Calculated properties

amorphous In-Ga-Zn oxide (In:Ga:Zn = 3:2:1), O atom (bonded to 1 In and 2 Ga at 1.85 to 2.20 Å), defect-free, quenched sample 6 | LAK on r²SCAN geometries (remark: such values missed their lab check; a learned potential made the glass) | oxygen-17 quadrupolar coupling C_Q 5.11 MHz
amorphous ternary oxide containing indium and zinc in a mole ratio of 5 to 1, O atom (bonded to 1 In and 3 Zn at 1.90 to 2.28 Å), defect-free quenched configuration #3 | r²SCAN with semicore states (remark: such values missed their lab check; a learned potential made the glass) | oxygen-17 quadrupolar coupling C_Q 2.02 MHz
amorphous ternary oxide containing gallium and zinc in a mole ratio of 1 to 5, O atom (bonded to 4 Zn; 2.91 Å from the defect) at an O vacancy holding one H (charge -1; as H on metal; the missing O was bonded to 5 Zn; nearest metals Zn at 2.0 Å, Zn at 2.0 Å, Zn at 2.2 Å, Zn at 2.4 Å and Zn at 2.5 Å) | DFT (r2SCAN) (remark: such values missed their lab check; a learned potential made the glass; it may ionize in a larger cell; metals trap two of the electrons, and in HSE06 such forms are almost never as stable as charge +1; the sign means little, as η is near 1) | oxygen-17 quadrupolar coupling C_Q -3.24 MHz | asymmetry parameter of the nuclear quadrupole interaction 0.96
amorphous ternary oxide containing indium and gallium in a mole ratio of 2 to 1, O atom (neighbours In at 2.14 Å (which has 6 O), In at 2.16 Å (5 O), In at 2.17 Å (6 O), In at 2.27 Å (5 O); 2.53 Å from the defect) at an O vacancy holding two H (charge 0; as two H on metals; the missing O was bonded to 1 In and 2 Ga; nearest metals Ga at 2.0 Å, Ga at 2.1 Å, In at 2.4 Å, In at 2.9 Å and Ga at 3.6 Å) | LAK on r²SCAN geometries (remark: such values missed their lab check; a learned potential made the glass) | oxygen-17 quadrupolar coupling C_Q 2.31 MHz | asymmetry parameter of the nuclear quadrupole interaction 0.50
amorphous multicomponent oxide with In, Ga and Zn cations in a mole ratio of 1:1:2, O atom (bonded to 2 In and 1 Zn; to 2 In and 2 Zn without the defect; 1.67 Å from the defect) at interstitial H (charge -1; as a hydroxyl; nearest metals Zn at 2.5 Å, Zn at 2.6 Å, Zn at 2.6 Å, Zn at 2.6 Å and In at 2.7 Å) | HSE06 on r²SCAN geometries (remark: such values missed their lab check; a learned potential made the glass; it may ionize in a larger cell; metals trap two of the electrons, and in HSE06 such forms are almost never as stable as charge +1; includes a lasting rearrangement of the glass) | oxygen-17 quadrupolar coupling C_Q 2.82 MHz
amorphous multicomponent oxide with In, Ga and Zn cations in a mole ratio of 2:1:2, O atom (bonded to 1 Ga and 3 Zn; 2.49 Å from the defect) at interstitial H (charge -1; as H on metal; nearest metals In at 1.8 Å, In at 2.2 Å, Ga at 2.7 Å, Zn at 2.8 Å and Ga at 2.9 Å) | DFT (r2SCAN) (remark: such values missed their lab check; a learned potential made the glass; usually not the lowest form at this charge; the sign means little, as η is near 1) | oxygen-17 quadrupolar coupling C_Q 3.35 MHz | asymmetry parameter of the nuclear quadrupole interaction 0.90
amorphous ternary oxide containing gallium and zinc in a mole ratio of 2 to 1, O atom (bonded to 2 Ga and 1 Zn; 3.73 Å from the defect) at interstitial H (charge -1; as a hydroxyl; nearest metals Ga at 2.4 Å, Zn at 2.5 Å, Zn at 3.1 Å, Ga at 3.1 Å and Zn at 3.2 Å) | HSE06 on r²SCAN geometries (remark: such values missed their lab check; a learned potential made the glass; it may ionize in a larger cell; metals trap two of the electrons) | oxygen-17 quadrupolar coupling C_Q 5.57 MHz
amorphous InGaZnO4 (cooled at 3 K/ps), O atom (bonded to 2 In and 1 Ga; to 2 In, 1 Ga and 1 Zn without the defect; 2.74 Å from the defect) at an O vacancy holding one H (charge +1; as H on metal; the missing O was bonded to 2 In and 2 Zn; nearest metals Zn at 1.9 Å, In at 2.0 Å, Zn at 2.3 Å, In at 2.4 Å and Ga at 3.4 Å) | DFT (r2SCAN) (remark: such values missed their lab check; a learned potential made the glass) | oxygen-17 quadrupolar coupling C_Q -4.05 MHz | asymmetry parameter of the nuclear quadrupole interaction 0.51
amorphous multicomponent oxide with In, Ga and Zn cations in a mole ratio of 5:1:6, O atom (bonded to 2 In and 1 Ga at 1.84 to 2.21 Å), defect-free quenched configuration #7 | LAK on r²SCAN geometries (remark: such values missed their lab check; a learned potential made the glass) | oxygen-17 quadrupolar coupling C_Q -5.20 MHz
amorphous ternary oxide containing gallium and zinc in a mole ratio of 5 to 1, O atom (bonded to 3 Ga; 3.73 Å from the defect) at interstitial H (charge -1; as a hydroxyl; nearest metals Zn at 2.3 Å, Ga at 2.3 Å, Ga at 2.4 Å, Ga at 2.7 Å and Ga at 3.0 Å) | DFT (r2SCAN) (remark: such values missed their lab check; a learned potential made the glass; metals trap two of the electrons; includes a lasting rearrangement of the glass) | oxygen-17 quadrupolar coupling C_Q 5.32 MHz | asymmetry parameter of the nuclear quadrupole interaction 0.55
amorphous ternary oxide containing indium and zinc in a mole ratio of 1 to 3, O atom (bonded to 4 Zn; 3.91 Å from the defect) at interstitial H (charge +1; as a hydroxyl; nearest metals Zn at 2.3 Å, Zn at 2.4 Å, Zn at 2.5 Å, Zn at 2.8 Å and In at 3.3 Å) | LAK on r²SCAN geometries (remark: such values missed their lab check; a learned potential made the glass; includes a lasting rearrangement of the glass) | oxygen-17 quadrupolar coupling C_Q 2.39 MHz
amorphous multicomponent oxide with In, Ga and Zn cations in a mole ratio of 1:4:1, O atom (bonded to 3 Ga at 1.88 to 1.95 Å), defect-free quenched configuration #3 | r²SCAN with semicore states (remark: such values missed their lab check; a learned potential made the glass) | oxygen-17 quadrupolar coupling C_Q 4.50 MHz
amorphous ternary oxide containing gallium and zinc in a mole ratio of 1 to 2, O atom (bonded to 2 Ga and 1 Zn; to 1 Ga and 2 Zn without the defect; 3.90 Å from the defect) at an O vacancy (charge +2; the missing O was bonded to 1 Ga and 2 Zn; nearest metals Zn at 1.9 Å, Ga at 2.2 Å, Zn at 2.6 Å, Ga at 3.2 Å and Ga at 3.9 Å) | HSE06 on r²SCAN geometries (remark: such values missed their lab check; a learned potential made the glass; includes a lasting rearrangement of the glass) | oxygen-17 quadrupolar coupling C_Q 2.78 MHz
amorphous In-Ga-Zn oxide (In:Ga:Zn = 1:3:2), O atom (bonded to 1 In, 1 Ga and 2 Zn; 3.05 Å from the defect) at an O vacancy (charge +2; the missing O was bonded to 1 In and 2 Ga; nearest metals In at 2.2 Å, Ga at 2.4 Å, Ga at 2.8 Å, Ga at 2.9 Å and Zn at 3.0 Å) | HSE06 on r²SCAN geometries (remark: such values missed their lab check; a learned potential made the glass) | oxygen-17 quadrupolar coupling C_Q 2.04 MHz
amorphous In-Ga-Zn oxide (In:Ga:Zn = 3:1:1), O atom (bonded to 4 In; 2.65 Å from the defect) at an O vacancy holding one H (charge -1; as H on metal; the missing O was bonded to 2 In and 2 Zn; nearest metals Zn at 1.7 Å, In at 1.9 Å, Zn at 2.2 Å, In at 2.4 Å and Zn at 3.3 Å) | HSE06 on r²SCAN geometries (remark: such values missed their lab check; a learned potential made the glass; it may ionize in a larger cell; metals trap two of the electrons, and in HSE06 such forms are almost never as stable as charge +1) | oxygen-17 quadrupolar coupling C_Q 3.87 MHz
amorphous In-Zn oxide (In:Zn = 1:2), O atom (bonded to 1 In and 3 Zn at 1.89 to 2.20 Å), defect-free, quenched sample 4 | r²SCAN with semicore states (remark: such values missed their lab check; a learned potential made the glass; the sign means little, as η is near 1) | oxygen-17 quadrupolar coupling C_Q 1.23 MHz
Ga₂O₃ with an amorphous structure, O atom (bonded to 3 Ga; 3.00 Å from the defect) at an O vacancy (charge 0; the missing O was bonded to 3 Ga; nearest metals Ga at 1.6 Å, Ga at 1.8 Å, Ga at 2.1 Å, Ga at 3.1 Å and Ga at 3.3 Å) | HSE06 on r²SCAN geometries (remark: such values missed their lab check; a learned potential made the glass) | oxygen-17 quadrupolar coupling C_Q 5.70 MHz
amorphous ternary oxide containing indium and gallium in a mole ratio of 1 to 2, O atom (bonded to 2 In and 1 Ga; 3.10 Å from the defect) at an O vacancy (charge 0; the missing O was bonded to 1 In and 2 Ga; nearest metals Ga at 1.5 Å, In at 1.5 Å, Ga at 2.5 Å, Ga at 3.3 Å and In at 3.4 Å) | LAK on r²SCAN geometries (remark: such values missed their lab check; a learned potential made the glass) | oxygen-17 quadrupolar coupling C_Q 4.82 MHz
amorphous multicomponent oxide with In, Ga and Zn cations in a mole ratio of 5:1:3, O atom (neighbours Zn at 2.01 Å (which has 4 O), In at 2.09 Å (5 O), Zn at 2.15 Å (5 O), In at 2.15 Å (5 O); 2.88 Å from the defect) at interstitial H (charge -1; as H on metal; nearest metals In at 1.8 Å, In at 1.9 Å, Zn at 2.8 Å, Ga at 2.9 Å and Zn at 3.2 Å) | DFT (r2SCAN) (remark: such values missed their lab check; a learned potential made the glass; usually not the lowest form at this charge) | oxygen-17 quadrupolar coupling C_Q -2.22 MHz | asymmetry parameter of the nuclear quadrupole interaction 0.68
amorphous multicomponent oxide with In, Ga and Zn cations in a mole ratio of 1:3:6, O atom (bonded to 1 In, 1 Ga and 1 Zn; 3.14 Å from the defect) at an O vacancy with one H 2.4 Å away (charge -1; as H on metal; the missing O was bonded to 2 In, 1 Ga and 1 Zn; the metals nearest to the vacant site are In at 1.7 Å, Ga at 1.9 Å, Zn at 2.3 Å, In at 2.6 Å and Zn at 3.4 Å) | HSE06 on r²SCAN geometries (remark: such values missed their lab check; a learned potential made the glass; it may ionize in a larger cell; metals trap two of the electrons, and in HSE06 such forms are almost never as stable as charge +1) | oxygen-17 quadrupolar coupling C_Q 6.35 MHz
amorphous ternary oxide containing indium and gallium in a mole ratio of 1 to 5, O atom (bonded to 3 Ga at 1.82 to 1.89 Å) (the lower in coupling of 2 such), defect-free quenched configuration #8 | r²SCAN with semicore states (remark: such values missed their lab check; a learned potential made the glass) | oxygen-17 quadrupolar coupling C_Q 4.90 MHz
amorphous multicomponent oxide with In, Ga and Zn cations in a mole ratio of 1:1:4, O atom (bonded to 1 In and 3 Zn; to 1 In and 2 Zn without the defect; 3.99 Å from the defect) at interstitial H (charge +1; as a hydroxyl; nearest metals Zn at 2.4 Å, Zn at 2.5 Å, Zn at 2.5 Å, Zn at 2.7 Å and In at 3.2 Å) | DFT (r2SCAN) (remark: such values missed their lab check; a learned potential made the glass) | oxygen-17 quadrupolar coupling C_Q 1.55 MHz | asymmetry parameter of the nuclear quadrupole interaction 0.56
amorphous ternary oxide containing indium and zinc in a mole ratio of 1 to 5, O atom (bonded to 2 In and 2 Zn; 2.45 Å from the defect) at an O vacancy (charge +2; the missing O was bonded to 1 In and 3 Zn; nearest metals Zn at 2.2 Å, In at 2.3 Å, Zn at 2.3 Å, Zn at 2.5 Å and Zn at 3.3 Å) | HSE06 on r²SCAN geometries (remark: such values missed their lab check; a learned potential made the glass) | oxygen-17 quadrupolar coupling C_Q 2.81 MHz
amorphous ternary oxide containing gallium and zinc in a mole ratio of 1 to 1, O atom (bonded to 2 Ga and 1 Zn at 1.84 to 2.11 Å), defect-free quenched configuration #4 | r²SCAN with semicore states (remark: such values missed their lab check; a learned potential made the glass; the sign means little, as η is near 1) | oxygen-17 quadrupolar coupling C_Q -4.26 MHz